Simulation summary

rock-salt GaP / LDA (remark: doubtful: it includes the strain energy of another functional's geometry) / energy difference ΔE with respect to the zincblende phase 347.8 meV/atom
SiC (P6₃/mmc, No. 194) / revPBE (remark: doubtful: it includes the strain energy of another functional's geometry) / energy difference ΔE with respect to the zincblende phase 797.0 meV/atom
rock-salt BP / r2SCAN (remark: doubtful: it includes the strain energy of another functional's geometry) / energy difference ΔE with respect to the zincblende phase 1199 meV/atom
AlSb (Pa3̄, No. 205) / WC (remark: doubtful: it includes the strain energy of another functional's geometry) / energy difference ΔE with respect to the zincblende phase 86.63 meV/atom